Q: What does HSE06 give for Fe$_{2}$O$_{5}$V in No. 14?
A: The mean AM spin splitting at the HSE06 level is 0.048 eV.

Q: What does a study of an altermagnet's splitting in HSE06 (with r2SCAN's k-mesh correction) give for CrO$_{4}$Os in No. 30 (remark: from a coarse k-mesh)?
A: The mean AM spin splitting at the HSE06 level is 0.040 eV.

Q: What does HSE06 give for I$_{4}$MnV in No. 43?
A: The mean AM spin splitting at the HSE06 level is 0.045 eV.

Task: estimate the HSE06 result for Cu$_{2}$O$_{4}$Si in No. 132.
Answer: mean AM spin splitting at the HSE06 level 0.028 eV